Computed values

formula, symmetry, case, theory, remark, net spin moment of the cell [μB], largest spin moment on one atom [μB]
C1 Cl1 La2 N3, Cmmm, "Se_Cl defect, 1 in every 4 substituted", DFT (LDA), doubtful, 0.003, 0.000
Al1 Ga5 P3 Sb3, Pmm2, "neutral V_P defect (site 2 of 3), 24-atom host supercell", DFT (PBEsol), doubtful, 0.452, 0.044